{"formula": "a-InGaZnO₄ functionalized with OH at 6.9 groups/nm²", "case": "surface In atom (bonded to 5 O; 1.4 Å below the surface's top heavy atom)", "xc": "r²SCAN ΔSCF on r²SCAN+rVV10 geometries", "remark": "its lab check passed, but had no case like this; one small patch, and a learned potential made the glass; the surface is metastable, as it has a lower form; its calibration, in a metal, may not carry over", "core-level In 3d5/2 binding energy (from the vacuum level, calibrated to one measured line) [eV]": 449.67}
{"formula": "a stack of WS2, MoS2 and WS2 (bottom to top) in AbA BcB AbA stacking", "case": "sites lettered from the bottom, anions in capitals, strained to a common lattice", "xc": "LDA", "remark": "not checked against measurements; the LDA lacks long-range dispersion", "interlayer binding energy (per interface) [meV/Å²]": 12.57}
{"formula": "amorphous mixed oxide of indium, gallium and zinc in the atomic proportions 3:1:1", "case": "O atom (bonded to 1 In and 3 Zn; 2.96 Å from the defect) at an O vacancy holding one H (charge -1; as H on metal; the missing O was bonded to 2 In and 1 Zn; nearest metals In at 1.6 Å, In at 2.1 Å, In at 2.2 Å, Zn at 2.6 Å and Zn at 3.1 Å)", "xc": "r²SCAN", "remark": "not checked against measurements; a learned potential made the glass; it may ionize in a larger cell; metals trap two of the electrons, and in HSE06 such forms are almost never as stable as charge +1; without the cell's charged background, about 0.2 eV higher per unit of positive charge; with the core hole its sign may differ", "initial-state O 1s binding-energy shift (relative to its element's mean in the defect-free film) [eV]": 0.28, "initial-state O 1s binding-energy shift (relative to the same atom without the defect) [eV]": 0.33}
{"formula": "monoclinic zirconia", "sg": "P2₁/c", "case": "point defect Cᵢ, charge -1, spin 1/2, about C1 symmetry, nucleus: Zr with 7 O at 2.05 to 2.34 Å and 1 C at 2.47 Å, 2.47 Å from the atom with the most spin", "xc": "DD-PBE0 on HSE06 geometries", "remark": "this charge is never the stable one; the isotropic part lacks core polarization", "axial ⁹¹Zr hyperfine coupling b (A∥ = a + 2b) [MHz]": -4.71}
{"formula": "monoclinic P21/c ZrO₂ co-doped with Sc (9.38%) and V (9.38%) on the cation sublattice", "case": "σ = 0, single SQS configuration, Zr₂₆Sc₃V₃O₆₄", "xc": "r²SCAN+rVV10", "remark": "not checked against measurements", "Hill bulk modulus [GPa]": 187, "Hill shear modulus [GPa]": 79}
{"formula": "uncovered Pt(111) substrate", "case": "one impact of a neutral 4 eV Xe atom, at peak projectile force in an impact at 45° to the surface normal on a slab at 0 K, incoming line at perpendicular distances of 1.30 and 0.93 Å from two uppermost Pt atoms", "xc": "r²SCAN", "remark": "not checked against measurements; one trajectory, not a mean", "potential energy (relative to the slab at rest and the projectile far away) [eV]": 1.72}
{"formula": "Si–O bond rupture in the Si(NH₂)₃-OSiH₃ cluster model of silicon oxynitride on reaction with H2O in aqueous medium", "case": "microsolvated by 3 additional waters, in pure water, associative channel", "xc": "PBE0-D3(BJ)/SMD//B3LYP-D4", "remark": "this method missed its lab check; the change with temperature is unreliable; probably overstates the barrier, as another protonated group would leave first", "log10 of the Eyring rate per bond in s⁻¹ (80 °C, in pure water)": 1.2, "log10 of the Eyring rate per bond in s⁻¹ (160 °C, in pure water)": 2.6}
{"formula": "gaseous MnI(CO)⁻", "case": "quartet, anion of: carbonyliodomanganese", "xc": "ωB97X-D3(BJ)", "Mn-I distance [Å]": 2.599, "Mn-C distance [Å]": 1.788, "C-Mn-I angle [degrees]": 180}
{"formula": "F-covered monoclinic HfO₂(-111), 18.3 F atoms/nm²", "case": "ligand transfer F* + AlCl(CH3)2 → CH3* + AlFCl(CH3), which hands CH3 to a top Hf atom (originally bonded to 5 F and 3 O), 1.31 nm² slab cell", "xc": "transition-state theory on r²SCAN+rVV10", "remark": "this method missed its lab check on barriers; a higher saddle may lie on the way; other bonds change too; the barrier may be largely the molecule's release from another site; the products lie above the transition state; the starting site has a lower form; the surface is metastable, as it has a lower form", "log10 of the rate of crossing the barrier in s⁻¹ (from the gas at 1 Torr, per free site, 350 °C)": 1.8, "log10 of the rate constant of crossing the barrier in s⁻¹ (from the adsorbed state, 150 °C)": -0.5, "log10 of the rate constant of crossing the barrier in s⁻¹ (from the adsorbed state, 250 °C)": 1.9, "log10 of the rate constant of crossing the barrier in s⁻¹ (from the adsorbed state, 350 °C)": 3.6}
{"formula": "hydrogen-passivated Si(100)-2×1 surface with a single H on every dimer atom", "case": "surface Si atom (bonded to H and 2 Si, and to C of the adsorbate; 0.1 Å above the adsorbate-free surface's top heavy atom) beside reacted acetic acid (inserted into a surface Si-Si bond), θ = 0.85 nm⁻²", "xc": "r²SCAN+rVV10", "remark": "other products may be lower", "bond length Si-H [Å]": 1.50, "shortest bond length Si-Si [Å]": 2.34, "longest bond length Si-Si [Å]": 2.36, "bond length Si-C (to the adsorbate) [Å]": 1.96}
{"formula": "In₂O₃ (amorphous)", "case": "O atom (bonded to 4 In; 3.58 Å from the defect) at an O vacancy holding one H (charge +1; as H on metal; the missing O was bonded to 3 In; nearest metals In at 2.3 Å, In at 2.7 Å, In at 2.8 Å, In at 2.8 Å and In at 3.6 Å)", "xc": "r²SCAN", "remark": "not checked against measurements; a learned potential made the glass; without the cell's charged background, about 0.2 eV higher per unit of positive charge; with the core hole its sign may differ", "initial-state O 1s binding-energy shift (relative to its element's mean in the defect-free film) [eV]": -0.20, "initial-state O 1s binding-energy shift (relative to the same atom without the defect) [eV]": -0.03}
{"formula": "CH dissociation (CH* → C* + H*) on Mo(110) with atomic oxygen preadsorbed at 10.7 nm⁻²", "case": "slab cell with a surface area of 1.12 nm²", "xc": "harmonic transition-state theory on RPBE//rev-vdW-DF2", "remark": "the layer rearranges into a lower form than its reference; the layer has a lower arrangement that the search missed; the layer rearranges into a higher form than its reference, and a lower one may exist", "log10 of the backward rate constant in s⁻¹ (300 °C, per site at unit coverages)": 3.5}
{"formula": "amorphous In-Ga-Zn oxide (In:Ga:Zn = 1:4:1)", "case": "Ga atom (neighbours O at 1.93, 1.97, 1.98, 2.02 and 2.34 Å; H at 1.62 Å; nearest metal Ga at 2.83 Å; 1.62 Å from the defect) at interstitial H (charge -1; as H on metal; nearest metals Ga at 1.6 Å, Ga at 2.2 Å, Ga at 3.2 Å, Ga at 3.3 Å and In at 3.4 Å)", "xc": "HSE06 ΔSCF on r²SCAN geometries", "remark": "not checked against measurements; a learned potential made the glass; usually not the lowest form at this charge; includes a lasting rearrangement of the glass; without the cell's charged background, about 0.2 eV higher per unit of positive charge", "core-level Ga 2p binding-energy shift (relative to its element's mean in the defect-free film) [eV]": -0.73}
{"formula": "gaseous In(SH)3⁻", "case": "doublet, anion of: tris(sulfanyl)indium", "xc": "ωB97X-D3(BJ)", "zero-point energy [eV]": 0.710, "lowest harmonic wavenumber [cm-1]": 65, "highest harmonic wavenumber [cm-1]": 2754}
{"formula": "anatase titanium dioxide", "sg": "I4₁/amd", "case": "point defect Fe_Ti, charge 0, spin 2, about D2d symmetry, nucleus: Ti with 6 O at 1.89 to 2.01 Å, 3.78 Å from the atom with the most spin, mean of 4 alike", "xc": "PBEsol on HSE06 geometries", "remark": "not checked against measurements; the sign means little, as η is near 1", "quadrupole coupling eQVzz/h of ⁴⁷Ti [MHz]": -6.84}
{"formula": "the reaction CH3C(CH3)NH* → CH3C(CH3)N* + H* on Co/Si-terminated CoSi(100)", "xc": "rev-vdW-DF2", "N-H distance in the transition state (breaking bond) [Å]": 1.34, "magnitude of the transition state's imaginary frequency (rigid slab) [cm-1]": 955, "net Bader charge on the adsorbate in the transition state [e]": -0.46, "zero-point correction to the forward barrier [eV]": -0.18}